## Fe2GaSi in P4/mmm, no. 123
r²SCAN results
avg. Bader charge (Fe): -0.38 e
avg. Bader charge (Ga): 0.30 e
avg. Bader charge (Si): 0.47 e

## Sc5Mg2RuIr2 in P4/mbm
r²SCAN results
avg. Bader charge (Sc): 1.41 e
avg. Bader charge (Mg): 0.63 e
avg. Bader charge (Ru): -2.70 e
avg. Bader charge (Ir): -2.80 e

## MgNbIr2 in I4/mmm, no. 139
r²SCAN results
avg. Bader charge (Mg): 1.61 e
avg. Bader charge (Nb): 1.50 e
avg. Bader charge (Ir): -1.55 e

## Mg(BF4)2 in C2/c, no. 15
r²SCAN+rVV10 results
avg. Bader charge (Mg): 1.81 e
avg. Bader charge (B): 2.52 e
avg. Bader charge (F): -0.86 e

## Ta3PoI7 in P3m1, no. 156
r²SCAN+rVV10 results
avg. Bader charge (Ta): 1.23 e
avg. Bader charge (Po): -0.35 e
avg. Bader charge (I): -0.48 e

## Fr2NiPo2 in Immm, no. 71
r²SCAN+rVV10 results
avg. Bader charge (Fr): 0.71 e
avg. Bader charge (Ni): -0.02 e
avg. Bader charge (Po): -0.70 e

## ZrCo3B2 in R-3m, no. 166
r²SCAN results
avg. Bader charge (Zr): 1.68 e
avg. Bader charge (Co): -0.26 e
avg. Bader charge (B): -0.45 e

## Na2LiCrH6 in Fm-3m
r²SCAN results
avg. Bader charge (Na): 0.86 e
avg. Bader charge (Li): 0.88 e
avg. Bader charge (Cr): 1.22 e
avg. Bader charge (H): -0.64 e

## Ba3SrMg4F16 in Cm
r²SCAN results
avg. Bader charge (Ba): 1.73 e
avg. Bader charge (Sr): 1.75 e
avg. Bader charge (Mg): 1.79 e
avg. Bader charge (F): -0.88 e

## ZnScInSe3 in Cmcm
r²SCAN+rVV10 results
avg. Bader charge (Zn): 0.70 e
avg. Bader charge (Sc): 1.79 e
avg. Bader charge (In): 0.70 e
avg. Bader charge (Se): -1.07 e

## C5H5AgO4 in P21, no. 4
r²SCAN+rVV10 results
avg. Bader charge (Ag): 0.68 e
avg. Bader charge (H): 0.07 e
avg. Bader charge (C): 0.76 e
avg. Bader charge (O): -1.21 e

## C24H16Cl4Cu2FeN8 in P-1, no. 2
r²SCAN+rVV10 results
avg. Bader charge (Cu): 0.66 e
avg. Bader charge (Fe): 1.41 e
avg. Bader charge (C): 0.31 e
avg. Bader charge (N): -1.37 e
avg. Bader charge (H): 0.10 e
avg. Bader charge (Cl): -0.23 e